First-principles data

TiHf$_{2}$S$_{5}$Se (Cm, No. 8), +4.5% [100] uniaxial strain | rVV10 | strain-induced change in total energy 3.558 meV per atom | uniaxial stress σ (positive in tension) 1.012 GPa
3R-tungsten disulfide, shear strain of +2.25% between the [11-20] and [0001] directions | GFN1-xTB (tight binding) (remark: doubtful: it relaxed to a cell whose proportions differ from the given one's by over 8%) | strain-induced change in total energy 0.382 meV per atom | shear stress component 0.319 GPa
ordered Si$_{0.5}$Sn$_{0.5}$ (P6$_{3}$mc, No. 186), (0001) plane strained biaxially by -1% | PBEsol | strain-induced change in total energy 2.460 meV per atom | avg. in-plane stress (+ = tension) -1.486 GPa
RbLiBr2 (Immm), +1.5% uniaxial strain along [100], other dimensions held | r2SCAN+SOC | strain-induced change in total energy 0.654 meV per atom | uniaxial stress σ (positive in tension) 0.437 GPa
AlSc$_{2}$N$_{3}$ (Immm, No. 71), -1.5% axial strain along [001] at fixed cross-section | r2SCAN | strain-induced change in total energy 3.908 meV per atom | uniaxial stress σ (positive in tension) -7.645 GPa
ZrTiTe4 (P2/m), -2% uniaxial strain along [001] | r2SCAN+D3(BJ) | strain-induced change in total energy 2.843 meV per atom | uniaxial stress σ (positive in tension) -1.593 GPa
α-gallium nitride, (10-10) plane strained biaxially by -1% | GFN1-xTB (tight binding) | strain-induced change in total energy 1.653 meV per atom | avg. in-plane stress (+ = tension) -2.072 GPa
ordered In$_{0.25}$Al$_{0.75}$P$_{0.25}$Sb$_{0.75}$ (R3m, No. 160), -2% [11-20] uniaxial strain | PET-OMAD-S+D3(BJ) (machine-learned potential) | strain-induced change in total energy 2.596 meV per atom | uniaxial stress σ (positive in tension) -1.545 GPa
TaSc$_{2}$LiO$_{6}$ (R3, No. 146), +2.25% (0001) biaxial strain, out-of-plane dimension fixed | PBEsol | strain-induced change in total energy 12.01 meV per atom | avg. in-plane stress (+ = tension) 7.181 GPa
β-Y2Si2O7 (C2/m), -0.75% biaxial strain in the (100) plane | vdW-DF3-opt2 | strain-induced change in total energy 0.908 meV per atom | avg. in-plane stress (+ = tension) -1.375 GPa
HfSn2S4Se2 (Cm), +1.2% biaxial strain in the (001) plane | r2SCAN+D3(BJ) | strain-induced change in total energy 3.088 meV per atom | avg. in-plane stress (+ = tension) 1.688 GPa
GeSi7 (P-4m2), -4.5% uniaxial strain along [001], other dimensions held | r2SCAN | strain-induced change in total energy 21.82 meV per atom | uniaxial stress σ (positive in tension) -7.654 GPa
ZnS (zinc sulfide) (P3m1, No. 156), +2.4% (0001) biaxial strain, out-of-plane dimension fixed | PBEsol | strain-induced change in total energy 12.30 meV per atom | avg. in-plane stress (+ = tension) 4.058 GPa
Nb$_{4}$Ta$_{3}$ (I4/mmm, No. 139), +1.5% (110) biaxial strain, out-of-plane dimension fixed | PET-OMat-S (machine-learned potential) | strain-induced change in total energy 8.750 meV per atom | avg. in-plane stress (+ = tension) 5.009 GPa
AlBNP (Pmc2$_{1}$, No. 26), (001) plane strained biaxially by +3% | r2SCAN | strain-induced change in total energy 20.68 meV per atom | avg. in-plane stress (+ = tension) 8.984 GPa
Al$_{2}$CuAuSe$_{4}$ (I-4, No. 82), shear strain of +3.38% between the [100] and [001] directions | SevenNet-0 (machine-learned potential) | strain-induced change in total energy 1.837 meV per atom | shear stress component 0.744 GPa